At the r2SCAN meta-GGA level, a tin-on-aluminum substitution (Sn(Al)) (site 1 of 3) in hexagonal WAl5 (space group No. 182) (1 out of 30) shows a ΔE_sub of 1.7 eV. At the r2SCAN meta-GGA level, a (001) slab of orthorhombic Ti2Rh (space group No. 63) (d_slab = 4.3 Å) shows a D(E) averaged from about 0.2 eV below to about 0.2 eV above E_F of 1.369 states/eV per atom. According to HISS, a (11-20) slab of trigonal CsRbZn2P2 (space group No. 164) (d_slab = 10.2 Å) has a calculated direct gap E_g,dir of 2.067 eV. At the DFT (PBEsol) level, a (010) slab of monoclinic Na2TiNi2S4 (space group No. 12) (d_slab = 5.2 Å) shows a magnetic moment of 0.3 μ_B/atom. At the r2SCAN meta-GGA level, rhombohedral KRuO3 (space group No. 166) shows a D(E) averaged from about 0.2 eV below to about 0.2 eV above E_F of 0.502 states/eV per atom. According to EV93, a (110) surface slab of CaMgY2 (film thickness ~8 Å, plane indexed on the ordered lattice, Sr replacing the outermost Ca atoms) has a D(E) averaged from about 0.2 eV below to about 0.2 eV above E_F of 1.531 states/eV per atom. According to DFT (PBEsol), Cs6Ag3AuI2 (space group C2) has an excess enthalpy over a mechanical mixture of C2/c Cs3Au2I and C2/c Cs3Ag2I of 0.350 meV per atom. According to DFT (PBEsol), a (110) slab of cubic MgAgP (space group No. 216) (d_slab = 10.7 Å) has a calculated band gap of 0.0 eV. At the r²SCAN0 level, a neutral vacant tellurium site (Vac(Te)) (next to 4 Zn) in orthorhombic CdHg3Zn4Te8 (space group No. 25) (32-atom simulation cell) shows a calculated width of the largest electronic gap close to E_F of 2.140 eV and a calculated highest occupied to lowest unoccupied eigenvalue gap of 2.140 eV. According to SOGGA, Sc5RuAu4 (space group P4/mmm) has a D(E) averaged from about 0.4 eV below to about 0.4 eV above E_F of 0.723 states/eV per atom. At the HSE06 hybrid DFT level, Bi substituting for Rh in CuRhF6 (space group R-3) (1 in 4) shows a calculated highest occupied to lowest unoccupied eigenvalue gap of 0.326 eV, a total spin moment per cell of 8 μ_B and a maximum spin magnetic moment on a single atom of 1.126 μ_B. At the DFT (PBEsol) level, a bismuth-on-antimony substitution (Bi(Sb)) (next to 4 In) in rhombohedral In4AlAs3Sb2 (space group No. 160) (1 out of 8) shows a D(E) averaged from about 0.4 eV below to about 0.4 eV above E_F of 0.069 states/eV per atom. At the r²SCAN+D3(BJ)-ATM level, neutral interstitial helium (He(i)) in hexagonal Sc3Cu2Zn3 (space group No. 189) (24-atom host supercell, chemical potentials taken from the elemental phases) shows a formation energy of 1.5 eV. At the r2SCAN meta-GGA level, a lead-on-indium substitution (Pb(In)) in rhombohedral ScCd3InO6 (space group No. 160) (1 out of 4) (remark: doubtful: the moment doesn't fit the electron count, so bands are partly filled on this k-mesh) shows a total spin moment per cell of 0.556 μ_B and a maximum spin magnetic moment on a single atom of 0.088 μ_B. According to DD-r²SCANH, a neutral vacant chlorine site (Vac(Cl)) in tetragonal Rb2CaCl2I2 (space group No. 139) (35-atom simulation cell) has a calculated width of the largest electronic gap close to E_F of 3.496 eV, a calculated highest occupied to lowest unoccupied eigenvalue gap of 2.626 eV, a total spin moment per cell of 1 μ_B and a maximum spin magnetic moment on a single atom of 0.037 μ_B. According to LDA+SOC, trigonal NbMoCo4 (space group No. 164) (remark: doubtful) has a maximum spin magnetic moment on a single atom of 0.006 μ_B. At the r²SCAN+rVV10 level, a tin-on-aluminum substitution (Sn(Al)) in cubic Cu3AlTe4 (space group No. 215) (1 out of 4) (remark: doubtful) shows a ΔE_sub of 1.3 eV. At the DFT-LDA level, a (100) slab of orthorhombic PbCd4Te5 (space group No. 44) (d_slab = 4.6 Å) shows an electron affinity of 3.8 eV. At the PET-OMat-S (machine-learned potential) level, tetragonal Ti2Al3 (space group No. 83) shows a G_Hill of 70.58 GPa, a Hill Young's modulus E_H of 173.2 GPa, a C11 of 183.1 GPa, a C12 of 51.63 GPa, a C13 of 82.22 GPa and a C33 of 152.7 GPa. According to mBEEF, a (001) slab of orthorhombic Ti2NbIn (space group No. 63) (d_slab = 9.4 Å) has an E_vac − E_F of 4.4 eV. According to r2SCAN meta-GGA, a neutral phosphorus antisite on the aluminum site (P(Al)) (next to 4 P) in trigonal Ga2Al2P3As (space group No. 156) (32-atom host supercell, chemical potentials taken from the elemental phases) has a formation energy of 3.3 eV. At the HSE06 hybrid DFT level, Ba2PN3 (space group P-1) shows a lattice parameter a of 5.934 Å, a unit cell dimension b of 6.197 Å, a lattice parameter c of 6.944 Å, a density of 5.622 g/cm3, an average nearest-neighbor distance of 1.999 Å and a smallest interatomic separation of 1.620 Å. At the r2SCAN meta-GGA level, a (001) slab of orthorhombic Ni3P (space group No. 63) (d_slab = 9.9 Å) shows a surface energy γ of 2.1 J/m². At the HSE06 hybrid DFT level, a (10-10) slab of rhombohedral Rb2AuCl (space group No. 166) (d_slab = 6.8 Å) shows an average nearest-neighbor distance of 3.215 Å, an extent of the slab's atomic coordinates along the surface normal of 6.932 Å and a smallest interatomic separation of 3.034 Å. At the mBEEF level, a (0001) slab of rhombohedral MgCu2Zn4 (space group No. 166) (d_slab = 6.2 Å) (remark: doubtful: it includes the strain energy of another functional's geometry) shows a surface energy γ of 1.0 J/m². At the HSE03 level, a silver-on-rhodium substitution (Ag(Rh)) (site 1 of 5) in tetragonal FeIr3Rh12 (space group No. 123) (8.33% Ag substitution) shows a D(E) averaged from about 0.4 eV below to about 0.4 eV above E_F of 0.864 states/eV per atom, a spin polarisation in the vicinity of the Fermi level of -1.38 %, a total spin moment per cell of 5.584 μ_B and a maximum spin magnetic moment on a single atom of 3.679 μ_B. At the PBEsol+D3(BJ) level, a neutral vacant strontium site (Vac(Sr)) (site 1 of 2) in monoclinic NaSr2LaS4 (space group No. 10) (32-atom simulation cell) (remark: doubtful: the moment doesn't fit the electron count, so bands are partly filled on this k-mesh) shows a total spin moment per cell of 1.41 μ_B and a maximum spin magnetic moment on a single atom of 0.339 μ_B. At the r2SCAN meta-GGA level, neutral interstitial copper (Cu(i)) in rhombohedral Gd6BiO12 (space group No. 148) (38-atom simulation cell) shows a maximum spin magnetic moment on a single atom of 6.906 μ_B. According to r2SCAN meta-GGA, Mo substituting for Al in Pt3Al (space group Pm-3m) (1 in 8) has a D(E) averaged from about 0.4 eV below to about 0.4 eV above E_F of 0.524 states/eV per atom. According to r2SCAN meta-GGA, Cu substituting for Ag in Hf4CoAg (space group P4/mmm) (1 in 4) has a lattice parameter a of 3.179 Å, a lattice parameter c of 11.22 Å, an average nearest-neighbor distance at the 12-coordinate dopant site of 3.019 Å and a ΔV_atom/V_atom of -1.163 %. At the r2SCAN meta-GGA level, the (111) surface of L12 MnPd3 (space group Pm-3m) (8.9 Å film) shows a maximum spin magnetic moment on a single atom of 4.246 μ_B. At the HSEsol level, Sb6Se6Te2S (space group Cm) shows a calculated band gap of 0.5 eV.